Computed values

Within rev-vdW-DF2, an ordered monolayer of the thiol C11H25NS (R-SH → RS* + H*, R = 11-aminoundecyl, H* on a surface anion) on pristine α-Al₂O₃(0001) (molecules packed at 5.11 per nm², 1 to a cell) is found to have a number of gauche defects in the chains of 0 per cell, a mean molecule–substrate bond count of 1 per molecule and a S–Al adsorption bond length (S of the molecule, Al of the surface) of 2.21 Å.
Within rev-vdW-DF2, an ordered monolayer of the carboxylic acid C9H18O2 (R-COOH → RCOO* + H*, R = octyl, H* on a surface anion) on (1̄11) face of bare monoclinic HfO₂ (molecules packed at 2.29 per nm², 1 to a cell) is found to have a number of gauche defects in the chains of 0 per cell, a mean molecule–substrate bond count of 2 per molecule and an average length of the bonds between the molecule's oxygen and surface hafnium of 2.19 Å.
An ordered monolayer of the alcohol C12H26O (R-OH → RO* + H*, R = dodecyl, H* on a surface anion) on (001) face of bare monoclinic WO₃ (molecules packed at 3.69 per nm², 2 to a cell) was studied in rev-vdW-DF2 (remark: protons moved, so the layer isn't quite the equation's product), where its number of gauche defects in the chains equals 0 per cell, its mean molecule–substrate bond count equals 1 per molecule and its average length of the bonds between the molecule's oxygen and surface tungsten equals 2.27 Å.
An ordered monolayer of the thiol C11H24S (R-SH → RS* + ½ H2, R = undecyl) on pristine (100) face of TiN (molecules packed at 3.2 per nm², 2 to a cell) was studied in rev-vdW-DF2, where its number of gauche defects in the chains equals 0 per cell, its mean molecule–substrate bond count equals 2 per molecule and its average length of the bonds between the molecule's sulfur and surface titanium equals 2.62 Å.
An ordered monolayer of the alkyne C12H5F17 (R-C≡CH → RCC* + ½ H2, R = 1H,1H,2H,2H-perfluorodecyl) on (111) face of bare copper (molecules packed at 3.64 per nm², 2 to a cell) was studied in rev-vdW-DF2, where its number of gauche defects in the chains equals 0 per cell, its mean molecule–substrate bond count equals 4.5 per molecule and its average length of the bonds between the molecule's carbon and surface copper equals 2.14 Å.
Within rev-vdW-DF2, an ordered monolayer of the phosphonic acid C18H39O3P (R-PO(OH)2 → RPO3* + H2, R = octadecyl) on bare W(110) (3.54 molecules per nm², 1 per cell) is found to have a number of gauche defects in the chains of 0 per cell, a mean molecule–substrate bond count of 3 per molecule and an average length of the bonds between the molecule's oxygen and surface tungsten of 2.07 Å.
Within rev-vdW-DF2, an ordered monolayer of the alkyne C20H38 (R-C≡CH → RCC* + ½ H2, R = octadecyl) on bare Ru(0001) (5.29 molecules per nm², 1 per cell) is found to have a number of gauche defects in the chains of 0 per cell, a mean molecule–substrate bond count of 6 per molecule and an average length of the bonds between the molecule's carbon and surface ruthenium of 2.15 Å.
An ordered monolayer of the carboxylic acid C13H26O2 (R-COOH → RCOO* + ½ H2, R = dodecyl) on bare Co(0001) (5.44 molecules per nm², 2 per cell) was studied in rev-vdW-DF2, where its number of gauche defects in the chains equals 0 per cell, its mean molecule–substrate bond count equals 2 per molecule and its average length of the bonds between the molecule's oxygen and surface cobalt equals 1.99 Å.
An ordered monolayer of the amine C4H11N (R-NH2 → RNH2*, R = butyl) on (110) face of bare molybdenum (molecules packed at 4.77 per nm², 1 to a cell) was studied in rev-vdW-DF2, where its number of gauche defects in the chains equals 0 per cell, its mean molecule–substrate bond count equals 1 per molecule and its N–Mo adsorption bond length (N of the molecule, Mo of the surface) equals 2.31 Å.
An ordered monolayer of the thiol C4H10S (R-SH → RS* + H*, R = butyl, H* on a surface anion) on bare monoclinic ZrO2(-111) (2.25 molecules per nm², 1 per cell) was studied in rev-vdW-DF2, where its number of gauche defects in the chains equals 0 per cell, its mean molecule–substrate bond count equals 2 per molecule and its average length of the bonds between the molecule's sulfur and surface zirconium equals 2.75 Å.
An ordered monolayer of the thiol C12H26S (R-SH → RS* + H*, R = dodecyl, H* on a surface anion) on bare anatase TiO2(101) (5.17 molecules per nm², 2 per cell) was studied in rev-vdW-DF2 (remark: protons moved, so the layer isn't quite the equation's product), where its number of gauche defects in the chains equals 0 per cell, its mean molecule–substrate bond count equals 1 per molecule and its average length of the bonds between the molecule's sulfur and surface titanium equals 2.60 Å.
Within rev-vdW-DF2, an ordered monolayer of the phosphonic acid C10H6F17O3P (R-PO(OH)2 → RPO3H* + ½ H2, R = 1H,1H,2H,2H-perfluorodecyl) on (110) face of bare tantalum (molecules packed at 2.61 per nm², 1 to a cell) is found to have a number of gauche defects in the chains of 0 per cell, a mean molecule–substrate bond count of 4 per molecule and an average length of the bonds between the molecule's oxygen and surface tantalum of 2.29 Å.